Calculated properties

Nb3TaO8F4 (space group Pmm2) by HSE06 -> calculated bandgap energy 3.5 eV
Y8NSe3S3 (space group R-3m), neutral Y vacancy (5-fold site), 30-atom cell, chemical potentials of the pure elements by PET-MAD-S 1.6 (machine-learned potential) -> formation enthalpy 1.3 eV